Computed values

lutetium scandate (R-3, no. 148) was studied in HSE06+D3, where its computed minimum direct band gap equals 6.41 eV, its density equals 7.21 g/cm^3 and its decomposition energy (negative if stable) equals 47 meV per atom.

Within HSE, Cs2NaSbF6 (Fm-3m, no. 225) is found to have a computed minimum direct band gap of 5.67 eV.

Within HSEsol, MgHgS2 (R-3m, no. 166) is found to have a computed minimum direct band gap of 2.97 eV, a computed band gap including spin-orbit coupling of 2.35 eV, a density of 5.07 g/cm^3 and a decomposition energy (negative if stable) of 86 meV per atom.

Within HSE, AlGeSe (R-3m, no. 166) is found to have a computed minimum direct band gap of 1.45 eV.